reaction Mo((CH3)3CN)2(N(CH3)2)* → Mo((CH3)3CN)(N(CH3)2)* + (CH3)3CN* on Mo(321) / r²SCAN+rVV10//rev-vdW-DF2 (remark: the same calculation in rev-vdW-DF2 missed its lab check) / activation barrier relative to the adsorbed reactant 0.46 eV